First-principles data

alpha-cristobalite SiO₂ (101) surface carrying 4.9 × 10¹⁴ single silanols/cm², band of the rock of CH2 bonded to C and O (mixed with the bend of OH bonded to C and Hf; skeletal bend at OH bonded to C and Hf; the 3rd highest in wavenumber of 3 such; one mode per cell) at the reacting site after the step O-HfCl3* + glycol → O-HfCl2(OCH2CH2OH)* + HCl (earlier: HfCl4 binds at O-H and loses Cl as HCl), A_cell = 1.6 nm²; rev-vdW-DF2 (remark: such values missed their lab check in r2SCAN+rVV10; the product may have lower forms); harmonic vibrational frequency 568 cm-1
gaseous TiCl3(NCO), name: trichloro(isocyanato)titanium; G0W0@ωB97X-D3(BJ)//ωB97X-D3(BJ) (remark: not checked against measurements); electron binding energy of occupied level 7, numbered downward from the highest with degenerate levels taken together 13.9 eV; electron binding energy of occupied level 8, numbered downward from the highest with degenerate levels taken together 16.5 eV; electron binding energy of occupied level 9, numbered downward from the highest with degenerate levels taken together 17.1 eV; electron binding energy of occupied level 10, numbered downward from the highest with degenerate levels taken together 18.3 eV; electron binding energy of occupied level 11, numbered downward from the highest with degenerate levels taken together 25.1 eV; electron binding energy of occupied level 12, numbered downward from the highest with degenerate levels taken together 29.1 eV
hydroxylated anatase TiO2(001), with 4.7 terminal OH per nm², Al atom (in C4H10AlO; bonded to O and C, and to 2 O of the surface) of the adsorbed product of the step O-H* + AlMe2(OiPr) → O-AlMe(OiPr)* + CH4, coverage 0.78 per nm²; r2SCAN+rVV10 (remark: the real surface's full reconstruction is left out; the product may have lower forms); Al-O bond distance 1.77 Å; Al-C bond distance 1.94 Å; minimum Al–O bond distance to the substrate 1.75 Å; maximum Al–O bond distance to the substrate 1.83 Å; z coordinate relative to the highest non-hydrogen atom of the slab without adsorbate 1.0 Å
4H-carborundum (space group P6₃mc), vacancy-nitrogen pair (VC–NC), h and k C sites, moment 0 μB for q = +1 and 1 μB for q = 0, metastable structure for q = +1; r2SCAN; generalized coordinate change ΔQ, charge states +1/0 1.63 amu^½ Å; max. atomic displacement, +1/0 0.22 Å
otherwise hydrogen-covered germanium (110) face, band of the Ge-H stretch of GeH bonded to three Ge (one mode per cell) beside the reacting site before the step SiH2Cl2(g) → SiHCl2* + H* (at two bonded surface atoms (bare Ge and bare Ge)), A_cell = 1.4 nm²; PBEsol; harmonic vibrational frequency 1958 cm-1
splitting of surface-bound CH₃CCH into surface-bound CH₃CC and H on the Al/Ni-terminated (110) face of NiAl already carrying 5.3 Al(CH₃) adsorbates per square nanometer, lateral cell area: 0.94 nm²; r2SCAN+rVV10//rev-vdW-DF2 (remark: the same calculation in rev-vdW-DF2 missed its lab check on clean surfaces' barriers; the layer rearranges into a higher form than its reference, and a lower one may exist; any barrier to entering the layer is left out); transition-state level on the energy profile, with the gas-phase reactant as zero -0.38 eV
clean c(4×4)β-reconstructed AlAs(001) surface, reaction Al(CH3)3(g) → Al(CH3)2* + CH3* (dissociative adsorption) at the two atoms of one dimer (bare As and bare As), middle dimer of its block, 1.28 nm² cell; transition-state theory on r2SCAN+rVV10 (remark: this method missed its lab check on barriers); common logarithm of the reaction rate in s⁻¹ per open site under 1 Torr of reactant gas at 400 °C -5.4; common logarithm of the reaction rate in s⁻¹ per open site under 1 Torr of reactant gas at 550 °C -4.2; common logarithm of the reaction rate in s⁻¹ per open site under 1 Torr of reactant gas at 700 °C -3.4; log10 of the first-order rate constant in s⁻¹ for barrier crossing from the adsorbed state at 400 °C 1.3; log10 of the first-order rate constant in s⁻¹ for barrier crossing from the adsorbed state at 550 °C 3.2; log10 of the first-order rate constant in s⁻¹ for barrier crossing from the adsorbed state at 700 °C 4.6
ordered Hf₀.₅Zr₀.₅O₂ (space group Pc), hydrogen-tungsten pair (Hᵢ–W_{Hf}), polar orthorhombic phase, Hf and Zr in alternate (001) planes, charge +1, spin 1, about C1 symmetry, nucleus: Zr with 7 O at 2.03 to 2.27 Å, 3.37 Å from the atom with the most spin; DD-PBE0 on HSE06 geometries; local spin population from Voronoi analysis 0.006 electrons
amorphous In-Ga-Zn oxide (In:Ga:Zn = 4:1:1), Ga atom (bonded to 4 O; to 5 O without the defect; 2.95 Å from the defect) at an O vacancy with one H 4.2 Å away (charge -1; as H on metal; the missing O was bonded to 1 In and 2 Ga; the metals nearest to the vacant site are Zn at 1.7 Å, In at 1.8 Å, In at 2.3 Å, In at 2.4 Å and Ga at 3.5 Å); LAK on r2SCAN geometries (remark: such values missed their lab check; a learned potential made the glass; metals trap two of the electrons, and in HSE06 such forms are almost never as stable as charge +1); ⁷¹Ga quadrupolar coupling constant C_Q 22.8 MHz
single Ne atom on free-standing 1H-MoS₂ (monolayer), two S vacancies, one per face, at the shortest possible distance; transition-state theory on r2SCAN+rVV10 (remark: not checked against measurements; bonds of the sheet break open; assumes that the spin changes freely; rough, by a factor of ten or more; no tunnelling); base-10 logarithm of the membrane-crossing rate per opening in s⁻¹ from the gas phase at 1 bar and 25 °C -96.3; log10 of the permeation rate prefactor (s⁻¹ per pore, from the gas phase at 1 bar, 25 °C) 5.8; base-10 logarithm of the membrane-crossing rate per opening in s⁻¹ from the gas phase at 1 bar and 400 °C -39.2; log10 of the permeation rate prefactor (s⁻¹ per pore, from the gas phase at 1 bar, 400 °C) 6.0
amorphous 2:1:2 indium-gallium-zinc oxide, O atom (of a hydroxyl; neighbours In at 2.06 Å (which has 6 O), In at 2.12 Å (6 O); H at 0.999 Å; 1.0 Å from the defect) at interstitial H (charge -1; as a hydroxyl; nearest metals Zn at 2.6 Å, In at 2.6 Å, In at 2.9 Å, In at 2.9 Å and In at 3.0 Å); HSE06 on r2SCAN geometries (remark: such values missed their lab check; a learned potential made the glass; it may ionize in a larger cell; metals trap two of the electrons, and in HSE06 such forms are almost never as stable as charge +1; the sign means little, as η is near 1); ¹⁷O NMR quadrupolar coupling parameter C_Q 5.64 MHz; η (EFG) 0.81
gaseous In(NH3), name: ammineindium; binary-encounter-Bethe (BEB) theory on Hartree-Fock orbitals with an ωB97M-V threshold (remark: this method missed its lab check); maximum total electron-impact ionization cross section 8.97 Å²
gaseous VCpF⁺, triplet, cation of: (cyclopentadienyl)fluorovanadium; ωB97X-D3(BJ); net atomic charge of vanadium in the Hirshfeld scheme 0.75 e; Hirshfeld fragment charge of Cp 0.42 e; net atomic charge of fluorine in the Hirshfeld scheme -0.18 e; Hirshfeld spin density on V 1.99; Hirshfeld spin population of the cyclopentadienyl (Cp) group 0.03; Hirshfeld spin density on F -0.02
clean GaN(101̄0), N atom (in C2H6N; bonded to 2 C, and to Ga of the surface) of reacted SiH(NMe2)3 (split into C4H13N2Si (on Ga and N) and C2H6N (on Ga)), at a coverage of 1.01/nm²; HSE06 ΔSCF on r2SCAN+rVV10 geometries (remark: not checked against measurements; other products may be lower); shift in nitrogen 1s binding energy from that of nitrogen bonded to 2 C and Si in tris(dimethylamino)silane vapour -1.20 eV
surface step Ru(acac)3* → Ru(CH₃C(O)CHC(CH₂)O)(acac)2* + H* on a slab of Ru(101̄5) carrying 5.9 preadsorbed NH per nm², 1.69 nm² cell, acac: acetylacetonate; harmonic transition-state theory on rev-vdW-DF2 (remark: this method missed its lab check on clean surfaces' barriers; the layer rearranges into a higher form than its reference, and a lower one may exist; the search may have missed a lower arrangement of the layer; may be too fast, as any rise to the separated fragments isn't counted); log₁₀ of the forward rate constant kf (s⁻¹) at 200 °C 8.8; log₁₀ of the forward rate constant kf (s⁻¹) at 300 °C 9.4; log₁₀ of the forward rate constant kf (s⁻¹) at 400 °C 9.9; log10 γ (reaction probability per gas-phase collision with the surface, no blocking by the layer, 300 °C) 0.0
clean C54 TiSi₂(001) surface, surface Ti atom (bonded to 7 Si, and to O of the adsorbate; level with the adsorbate-free surface's top heavy atom) beside intact adsorbed HCHO, at a coverage of 0.64/nm²; PBEsol ΔSCF on r2SCAN+rVV10 geometries (remark: its lab check passed, but had no case like this; the thin slab distorts; the surface is metastable, as it has a lower form; its calibration, in a metal, may not carry over); Ti 2p3/2 binding energy (referenced to the Fermi level, calibrated to one measured line) 453.90 eV